{"compound": "Tl2AgCrI6", "space_group": "R3", "method": "r2SCAN+U+rVV10", "width of the fully spin-polarized energy window below the VBM [eV]": 0.07, "energy of the other spin channel's band edge above the conduction band minimum [eV]": 1.14}
{"compound": "BaTlInAs2", "space_group": "C2/m", "method": "r2SCAN+rVV10", "me* at 7° from c [m_0]": 0.36, "conduction-band effective mass along b [m_0]": 0.46, "mn* at 7° to the bc-plane normal [m_0]": 1.7}
{"compound": "RbNp2S4", "space_group": "P2/m", "method": "HSE06", "computed energy band gap [eV]": 0.6}
{"compound": "FeNi2Pt6", "space_group": "P42/mnm", "method": "r²SCAN", "maximum ρλ over the transport axes [×10⁻¹⁶ Ω m²]": 11.5, "degree of spin polarization of the current [%]": -2}
{"compound": "Sr2Pd2Zn", "space_group": "Immm", "method": "r²SCAN", "NN Pd–Zn separation [Å]": 2.62, "NN Sr–Pd separation [Å]": 3.20}
{"compound": "Li2Cu2PuS4", "space_group": "C2/m", "method": "r²SCAN", "magnitude of the Cu quadrupole coupling constant [MHz]": 1.24, "maximum copper nuclear quadrupole resonance (NQR) frequency [MHz]": 0.659}
{"compound": "KYbMo2O8", "space_group": "Pbcn", "method": "r2SCAN shifted to the HSE06 gap", "long-wavelength index of refraction": 1.82, "high-frequency dielectric constant": 3.32, "index of refraction at 589 nm": 1.84, "birefringence Δn at long wavelengths": 0.008, "Δn(589 nm)": 0.008, "reciprocal dispersive power": 52}
{"compound": "HfGeBr6", "space_group": "C2/m", "method": "r2SCAN + SOC", "spin-splitting energy ΔE (VB) [meV]": 0.00, "linear-in-k valence-band spin-splitting parameter [eV Å]": 0.00, "spin splitting of the conduction band [meV]": 0.00, "coefficient α of the linear-in-k spin splitting in the conduction band [eV Å]": 0.00}
{"compound": "W2Mn3Fe", "space_group": "R-3m", "method": "r²SCAN", "average volume per atom [A^3/atom]": 13}
{"compound": "Na3TlBi2Se6", "space_group": "C2/m", "method": "r2SCAN+rVV10", "selenium 4p occupation number per atom": 4.8, "occupied Se 4p band center relative to the valence band maximum [eV]": -1.81}
{"compound": "Pb2CuO2BrCl", "space_group": "Cm", "method": "r2SCAN+rVV10 shifted to the HSE06 gap", "long-wavelength index of refraction": 2.31, "high-frequency dielectric constant": 5.33, "index of refraction at 589 nm": 2.58, "birefringence Δn at long wavelengths": 0.056, "Δn(589 nm)": 0.186, "absorption threshold for vertical transitions at α = 1 μm⁻¹ [eV]": 2.27}
{"compound": "LaAsS", "space_group": "I4/mmm", "method": "r²SCAN", "⟨V_Bader⟩(La) [Å^3]": 20.2, "⟨V_Bader⟩(As) [Å^3]": 24.7, "⟨V_Bader⟩(S) [Å^3]": 26.3}
{"compound": "HfTi2AlN", "space_group": "P4/mmm", "method": "r²SCAN", "main component Vzz of the EFG tensor at Hf [×10²¹ V/m²]": -27.2, "quadrupole asymmetry parameter for hafnium": 0.02, "magnitude of the Hf quadrupole coupling constant [MHz]": 2216, "maximum hafnium nuclear quadrupole resonance (NQR) frequency [MHz]": 475, "main component Vzz of the EFG tensor at Ti [×10²¹ V/m²]": -9.23, "quadrupole asymmetry parameter for titanium": 0.32}
{"compound": "CaLaMgAl", "space_group": "F-43m", "method": "r²SCAN", "formation energy [eV/atom]": -0.2}
{"compound": "LiFeN", "space_group": "Pnma", "method": "r2SCAN shifted to the HSE06 gap", "refractive index at 589 nm for light polarized along a": 2.86, "refractive index for 589 nm light polarised parallel to the b-axis": 4.04, "refractive index nc at 589 nm": 3.08}
{"compound": "ScHfCo2", "space_group": "P4/mmm", "method": "r²SCAN", "imaginary part of the interband dielectric function at 0.5 eV": 19, "imaginary part of the interband dielectric function at 0.75 eV": 6.1, "imaginary part of the interband dielectric function at 1 eV": 5.0, "imaginary part of the interband dielectric function at 1.25 eV": 9.3, "imaginary part of the interband dielectric function at 1.5 eV": 13, "imaginary part of the interband dielectric function at 2 eV": 13}
{"compound": "Na2NiH6", "space_group": "Fm-3m", "method": "r²SCAN", "avg. Bader charge (Na) [e]": 0.86, "avg. Bader charge (Ni) [e]": 0.32, "avg. Bader charge (H) [e]": -0.34}
{"compound": "CaAu2Sn2", "space_group": "P4/nmm", "method": "r²SCAN", "Fermi-level density of states [per eV per atom]": 0.33}
{"compound": "Sr3CaV4O12", "space_group": "P2/m", "method": "r2SCAN+U", "⟨V_Bader⟩(Sr) [Å^3]": 15.0, "⟨V_Bader⟩(Ca) [Å^3]": 11.8, "⟨V_Bader⟩(V) [Å^3]": 6.7, "⟨V_Bader⟩(O) [Å^3]": 12.0}
{"compound": "C14H15FN4O4", "space_group": "P-1", "method": "r2SCAN+rVV10", "⟨V_Bader⟩(C) [Å^3]": 8.0, "⟨V_Bader⟩(H) [Å^3]": 5.4, "⟨V_Bader⟩(O) [Å^3]": 16.9, "⟨V_Bader⟩(N) [Å^3]": 13.9, "⟨V_Bader⟩(F) [Å^3]": 14.6}
{"compound": "AuGeTeO6", "space_group": "C2/c", "method": "r²SCAN", "bulk/shear modulus ratio": 2.49, "P-wave velocity VP [km s⁻¹]": 4.85, "transverse elastic wave velocity vt [km s⁻¹]": 2.48, "average speed of sound [km s⁻¹]": 2.78, "θ_Debye [K]": 359, "minimum lattice thermal conductivity [W/(m·K)]": 1.0}
{"compound": "V6MnNi", "space_group": "Pm-3", "method": "r²SCAN", "bulk modulus B0 [GPa]": 181}
{"compound": "Ni14GaAl", "space_group": "P4/mmm", "method": "r²SCAN", "nickel 3d occupation number per atom": 8.8, "occupied Ni 3d band center relative to the Fermi level [eV]": -2.28, "gallium 4s occupation number per atom": 1.3, "occupied Ga 4s band center relative to the Fermi level [eV]": -7.81, "gallium 4p occupation number per atom": 2.6, "occupied Ga 4p band center relative to the Fermi level [eV]": -4.50}
{"compound": "NiAs-type ZrTe", "space_group": "P63/mmc", "method": "r²SCAN", "imaginary part of the interband dielectric function at 0.5 eV": 53, "imaginary part of the interband dielectric function at 0.75 eV": 43, "imaginary part of the interband dielectric function at 1 eV": 36, "imaginary part of the interband dielectric function at 1.25 eV": 30, "imaginary part of the interband dielectric function at 1.5 eV": 24, "imaginary part of the interband dielectric function at 2 eV": 17}
{"compound": "BaCu2Al3", "space_group": "Cmcm", "method": "r²SCAN", "absorption cross section per unit volume of a small sphere in water from 400 to 700 nm [μm²/μm³]": 12, "absorption cross section per unit volume of a small sphere in water from 700 to 1350 nm [μm²/μm³]": 3.8}
{"compound": "NbNiSe5", "space_group": "Cmcm", "method": "r2SCAN+rVV10", "formation energy [eV/atom]": -0.6}
{"compound": "Nd2O2(CN2)", "space_group": "P-3m1", "method": "r²SCAN", "energy offset between the first and second valence bands [eV]": 0.00}
{"compound": "EuAg", "space_group": "Pnma", "method": "r²SCAN", "CIELAB lightness L*": 81, "CIE a*": 2, "CIELAB b* (+ yellow, − blue)": 5, "C* value in CIELAB color space": 6}
{"compound": "C6H6BrClKNO3S", "space_group": "P21/c", "method": "r2SCAN+rVV10", "electron mass parallel to the c-axis [m_0]": 2.0, "conduction-band effective mass along b [m_0]": 3.6}
{"compound": "Sr2YMnS5", "space_group": "Cmc21", "method": "r2SCAN shifted to the HSE06 gap", "computed optical absorption onset relative to Eg [eV]": 0.11, "absorption threshold for vertical transitions at α = 10 μm⁻¹ [eV]": 1.01, "optical absorption coefficient for vertical transitions at a wavelength of 589 nm [per μm]": 12, "ideal solar cell efficiency for a 0.5 μm thick absorber with direct absorption only [%]": 25.4}
{"compound": "Pd4Cu", "space_group": "I4/mmm", "method": "r²SCAN", "NN Pd–Cu separation [Å]": 2.61, "shortest Pd–Pd bond length [Å]": 2.76}
{"compound": "EuYF5", "space_group": "C2/c", "method": "r²SCAN", "formation energy [eV/atom]": -4.3}